crystal	symmetry	theory	result
InScF6	Fm-3m	r²SCAN0	net magnetic moment μ 0.00 μB per atom
Cr4Na3O8	C2/m	DFT-r2SCAN	formation enthalpy -2.27 eV atom⁻¹
Pt2CaNaP2	Pmc21	DFT-r2SCAN	calculated density 7.27 g/cm^3; E_coh per atom 4.54 eV atom⁻¹; density of states at the Fermi level 0.32 per eV per atom
Ba2TiPoO6	R3	r²SCAN+rVV10	formation enthalpy -2.74 eV atom⁻¹
FeHgS2	I-42d	DFT-r2SCAN	calculated band gap 0.00 eV
Rh2BaSi2	I4/mmm	DFT-r2SCAN	net magnetic moment μ 0.00 μB per atom
MoRb2F6	I4/mmm	r²SCAN+U	cell volume per atom 18.1 A^3/atom
CuLaCaSe2S	Cmcm	r²SCAN+rVV10	shear modulus 35 GPa; modulus of elasticity 90 GPa
PdBiO3	Cmcm	r²SCAN+rVV10	site magnetic moment (max.) 0.49 μ_B; magnetisation μ_0M 0.00 T; magnitude of the spin polarization at the Fermi level 0.0 %; energy change from FM to the most stable non-FM ordering -18 meV per magnetic atom
AuAgBa2As2	P-3m1	DFT-HSE06	calculated band gap 0.00 eV
BaMnBeAs2	P4/nmm	r²SCAN+rVV10	cell volume per atom 21.2 A^3/atom
SnTl3F5	I4	DFT-PBEsol	formation enthalpy -1.84 eV atom⁻¹
TaPt2Zn	I4/mmm	DFT-r2SCAN	cell volume per atom 15.3 A^3/atom
Ru2LaBaO6	Cmmm	DFT-r2SCAN	formation enthalpy -2.18 eV atom⁻¹
TmLaO3	Pnma	DFT-PBE	cell volume per atom 15.0 A^3/atom
CuFeBr4	P-42c	r²SCAN+U	formation enthalpy -0.58 eV atom⁻¹